Computed values

Q: What does PBE+D3(BJ) give for the point defect Cl_Se in 1T-SnSe₂ (1 in 18) (remark: doubtful)?
A: The substitution energy E_sub is -1.0 eV.

Q: What does rev-vdW-DF2 give for the point defect P_S (next to 3 Ta) in MoTaS₂Se₂ (space group P3m1, no. 156) (1 in 8) (remark: doubtful: it includes the strain energy of another functional's geometry)?
A: The substitution energy E_sub is 2.0 eV.

Q: What does MACE-MPA-0 (machine-learned potential) give for the point defect Se_S (site 2 of 3) in wittichenite Cu₃BiS₃ (1 in 12)?
A: The substitution energy E_sub is 0.1 eV.

Task: estimate the MACE-MPA-0 (machine-learned potential) result for the point defect As_S in Be₅O₄S (space group R3m, no. 160) (1 in 4).
Answer: substitution energy E_sub 2.2 eV

Task: estimate the SevenNet-0 (machine-learned potential) result for the point defect Ta_Mo in cubic Laves phase ZrMo₂ (1 in 16).
Answer: substitution energy E_sub 0.2 eV

Task: estimate the PBE result for the point defect Zr_La in La (space group I4/mmm, no. 139) (1 in 36) (remark: doubtful: it includes the strain energy of another functional's geometry).
Answer: substitution energy E_sub 0.7 eV

Q: What does WC give for the point defect Hf_Nb in NbP (niobium phosphide) (space group I4₁md, no. 109) (1 in 18) (remark: doubtful: it includes the strain energy of another functional's geometry)?
A: The substitution energy E_sub is -0.1 eV.

Task: estimate the MACE-MPA-0+D3(BJ) (machine-learned potential) result for Sb substituting for Ge in SnGeS4 (space group I41/a) (1 in 10).
Answer: substitution energy E_sub 1.1 eV

Q: What does PBE+D3(BJ) give for the point defect Bi_Te in MoReS₃Te (space group P3m1, no. 156) (1 in 4)?
A: The substitution energy E_sub is 0.1 eV.

Task: estimate the WC result for the point defect I_Se in ordered Hg₀.₅Zn₀.₅S₀.₅Se₀.₅ (space group Pmm2, no. 25) (1 in 8) (remark: doubtful: it includes the strain energy of another functional's geometry).
Answer: substitution energy E_sub 0.6 eV

Q: What does AM05 give for As substituting for P (site 2 of 6) in InGaP2 (space group Cm) (1 in 18) (remark: doubtful: it includes the strain energy of another functional's geometry)?
A: The substitution energy E_sub is 0.1 eV.

Task: estimate the WC result for the point defect Sn_Al in CsCl-type IrAl (1 in 16) (remark: doubtful: it includes the strain energy of another functional's geometry).
Answer: substitution energy E_sub 3.1 eV